Simulation summary

clean MgO(100) surface, Cl atom (bonded to Si, and to Mg of the surface; Cl-Si 2.29 Å, Cl-surface Mg 2.49 Å; one of 2 alike) of intact adsorbed SiHCl3, coverage 0.71 × 10¹⁴ cm⁻² by PBEsol ΔSCF on r²SCAN+rVV10 geometries (remark: its lab check passed, but had no case like this; a bond of the surface opens) → Cl 2p3/2 binding energy (referenced to the vacuum level of the adsorbate-free surface, calibrated to one measured line) 203.23 eV
H-decorated V_O near the interface between the (001) face of monoclinic HfO2 and amorphous SiO2, 0.6 angstroms inside the SiO2 (amorphous) from interface 1 by TASK (remark: one site in one model; shallow levels aren't counted; the passivant doesn't stay bonded at the defect; a nearby site is lower; a lower state of another sort isn't counted; includes a wider rearrangement of the stack; its rebonding leaves an atom further out short of a bond) → lowest-energy charge state with the Fermi level at the valence-band maximum of monoclinic HfO2 3 e, stable charge state at E_F = E_CBM of monoclinic HfO2 -1 e
P on Ru's site in amorphous Ru50Ti50, mean over sites by RPBE on r²SCAN geometries (remark: not checked against measurements; a learned potential made the glass; sites were chosen for an easy hop of the host's atom) → energy gained on bringing a Ru vacancy from far away to a neighbouring site 0.07 eV, activation barrier for a jump into an adjacent vacant Ru site 0.42 eV
C dangling bond (backed by three Si, a C adatom over a second-layer C) with added H near the interface of nitrided SiO2 on the polar faces of 4H-SiC, 0.4 Å past interface 1 into nitrided amorphous SiO2 on the 4H-SiC(0001) Si face by r2SCAN (remark: one site in one model; a lower structure may be missing; the defect moves or rebonds away from this site; the same calculation in HSE06 missed its lab check) → H binding energy at fixed charge state q = +1 (free-atom reference, positive = bound) 2.14 eV
OH-terminated β-Ga2O3(010) with 5.8 terminal OH/nm² plus 5.8 bridging OH/nm², reaction O-H* + MgCp2 → O-Mg(C5H5)* + CpH (first ligand exchange), periodic surface cell, 1.37 nm² by r²SCAN+rVV10 (remark: this method missed its lab check on barriers; a higher saddle may lie on the way; the path ends above the lowest product, and the step's own rise may be far lower) → overall kinetic barrier for reaction and desorption (largest cumulative climb between any state and a later one) 0.75 eV
adsorbate-free (-111) face of monoclinic-phase HfO2, band of the antisymmetric deformation of CH3 bonded to Si (mixed with the umbrella of CH3 bonded to N; 4 modes per cell) at the reacting site after the step SiMe2(NMe2)2 → SiMe2(NMe2)* + NMe2*, supercell cross-section 1.3 nm² by PBEsol (remark: such values missed their lab check in r2SCAN+rVV10; the product may have lower forms) → intensity-weighted harmonic frequency ΣI_iω_i/ΣI_i 1379 cm⁻¹
bare NiAl(110), ordered monolayer of the carboxylic acid C12H22O2 (R-COOH → RCOO* + ½ H2, R = undec-10-enyl), 4.33 molecules per nm², 1 per cell by rev-vdW-DF2 (remark: not checked against measurements) → reaction energy per molecule relative to the uncoated surface and gas-phase molecules (negative = favorable) -2.36 eV, reaction energy per unit area relative to the uncoated surface and gas-phase molecules (negative = favorable) -10.2 eV/nm², Φ_bare 4.95 eV
wurtzite gallium nitride in P63mc, hexagonal, F_i-B_Ga pair, charge 0, spin 1/2, about Cs symmetry, nucleus: Ga with 4 N at 1.90 to 1.96 Å, 4.41 Å from the atom with the most spin, mean of 2 alike by DD-PBE0 on HSE06 geometries → e²qQ/h for ⁶⁹Ga 7.01 MHz, net spin within the atom's Voronoi cell 0.005 electrons